{"compound": "Cu2HgI4", "space_group": "P-42m", "system": "S substituting for I, 1 in 16", "method": "DFT-r2SCAN", "substitutional energy [eV]": 0.65}
{"compound": "Ba3SmInS6", "space_group": "R-3c", "system": "Hg substituting for In, 1 in 4", "method": "DFT-PBEsol", "substitutional energy [eV]": 2.18}
{"compound": "WCr4Ga", "space_group": "F-43m", "system": "cadmium on the gallium site, on 1 of 4 sublattice sites", "method": "DFT-PBEsol", "substitutional energy [eV]": 1.20}
{"compound": "Ga2S2Te", "space_group": "I41md", "system": "Sn substituting for Te, 1 in 6", "method": "r2SCAN+D3(BJ)", "remark": "doubtful: it includes the strain energy of another functional's geometry", "substitutional energy [eV]": 1.89}
{"compound": "Hf2NbVN4", "space_group": "P3m1", "system": "carbon on the nitrogen site (next to 3 Nb and 3 V), on 1 of 16 sublattice sites", "method": "DFT-PBEsol", "substitutional energy [eV]": 1.31}
{"compound": "Mg2BiPO6", "space_group": "Cmcm", "system": "selenium on the oxygen site (4-fold site), on 1 of 24 sublattice sites", "method": "WC", "remark": "doubtful: it includes the strain energy of another functional's geometry", "substitutional energy [eV]": 4.62}
{"compound": "ZrTi2H4", "space_group": "Fd-3m", "system": "hafnium on the titanium site, on 1 of 16 sublattice sites", "method": "vdW-DF3-opt1", "remark": "doubtful: it includes the strain energy of another functional's geometry", "substitutional energy [eV]": 0.38}
{"compound": "Mg4Au3Ga", "space_group": "P4/mmm", "system": "tin on the gallium site, on 1 of 4 sublattice sites", "method": "r2SCAN+SOC", "remark": "doubtful: it includes the strain energy of another functional's geometry", "substitutional energy [eV]": 0.26}
{"compound": "Ti3Al", "space_group": "P63/mmc", "system": "Fe substituting for Ti, 1 in 18", "method": "r2SCAN+rVV10", "substitutional energy [eV]": 0.66}
{"compound": "beta-HfMo2O8", "space_group": "C2/c", "system": "W substituting for Mo, 1 in 8", "method": "DFT-HSE06", "remark": "doubtful", "substitutional energy [eV]": -0.74}
{"compound": "fluorite-type platinum dialuminide", "space_group": "Fm-3m", "system": "silicon on the platinum site, on 1 of 8 sublattice sites", "method": "LAK", "remark": "doubtful: it includes the strain energy of another functional's geometry", "substitutional energy [eV]": 2.23}
{"compound": "Ga8Te3Se4S", "space_group": "P1", "system": "As substituting for Te (site 1 of 3), 1 in 6", "method": "HSE06+D3(BJ)", "remark": "doubtful: it includes the strain energy of another functional's geometry", "substitutional energy [eV]": 1.08}